Computed values

Compound & Symmetry & System & Theory & Remark & Electron effective mass m* [m0] & measured \\
\hline
Fe2P2O7 & C2/m & -0.5% uniaxial strain along [010] & DFT (PBEsol) & doubtful: the gap is so narrow that the bands may be inverted & 8.80 & - \\
BaHfAsPO$_8$ & #8 & +1.6% equibiaxial strain in (100) & r2SCAN meta-GGA & doubtful & 0.71 & - \\
ScBiS$_3$ & #161 & - & DFT-LDA & doubtful & 0.73 & - \\
beta-acetonitrile (C$_2$H$_3$N) & - & under 3 GPa pressure & r2SCAN+D4 & - & 0.98 & - \\
Ag$_3$SO$_4$F & #215 & -3.6% biaxial (001) strain at constant perpendicular cell length & DFT-LDA & - & 0.40 & - \\
wurtzite GaP & P63mc & at 2 GPa & HSE06 hybrid DFT & doubtful & 0.31 & GaP (zincblende, F-43m) at ambient pressure: electron mass 0.35 m_e \\
Hf$_2$Sn$_3$Se$_{10}$ & #164 & - & rev-vdW-DF2 & - & 0.38 & - \\
Rb$_2$BaCd$_2$S$_4$ & #12 & cell parameters taken from Cs$_2$BaCd$_2$S$_4$ & r2SCAN meta-GGA & - & 0.31 & - \\
C2H8FN4O4P & Cc & -1% uniaxial strain along [001] & rVV10 & doubtful & 3.33 & - \\
NaGdRuH$_6$ & #216 & - & DFT (PBEsol) & doubtful & 4.58 & - \\
K$_2$CdGeO$_4$ & #82 & - & DFT-LDA & - & 0.38 & - \\
C$_{14}$H$_8$N$_2$Se$_3$ & #29 & under 2 GPa pressure & HSE06+D3 & - & 2.48 & - \\
C$_4$H$_{12}$Br$_6$O$_4$Ta$_2$ & #2 & under 0.5 GPa pressure & DFT-LDA & doubtful & 6.38 & - \\
fcc Ar & - & - & r2SCAN+D3(BJ) & - & 0.57 & electron mass 0.5 m_e (solid, from Wannier series of Xe impurity, impurity exciton spectra) \\
SrCaTiO$_4$ & #63 & cell parameters taken from SrCaGeO$_4$ & HSE06 hybrid DFT & doubtful & 0.57 & - \\
Be$_2$Cd$_3$Se$_2$Te$_3$ & #160 & - & r2SCAN meta-GGA & - & 0.15 & - \\